DFT results

Crystal; System; Theory; Remark; Reaction energy with each species adsorbed separately [eV]
reaction MoO(PhEt)* → Mo(PhEt)* + O* on Mo(111); PhEt: ethylbenzene; RPBE//rev-vdW-DF2; this method puts whole depositions too far uphill; -0.28
cyclo[CH(O)CHCHCHCHCH]_ad + O_ad → cyclo[CCH(O)CHCHCHCH]_ad + OH_ad on the (10-11) surface of Ru; -; optB88-vdW//rev-vdW-DF2; not checked against measurements; 0.68